DFT results

With SCAN, we obtain for BaPbZr2O6 (Pmm2) (at 2.5 GPa) (remark: doubtful) a directionally averaged hole effective mass (harmonic mean) of 1.681 m_0.